First-principles data

At the HSE06 level, tungsten at the hafnium position neighboring tin at the hafnium position (WHf–SnHf) in m-HfO₂ (charge -1, spin 1/2, about C1 symmetry, nucleus: Sn with 6 O at 2.06 to 2.39 Å, part of the defect, 3.43 Å from the atom with the most spin) (remark: this charge is never the stable one; may be spin-contaminated) shows a net unpaired spin inside the atomic Voronoi polyhedron of -0.384 electrons, an atomic s spin population ρ_s (PAW sphere) of -0.484 electrons, an atomic p spin population ρ_p (PAW sphere) of -0.043 electrons, a d-orbital spin population in the atom's PAW sphere of 0.003 electrons and a f-projected spin magnetization within the atom's PAW sphere of -0.002 electrons.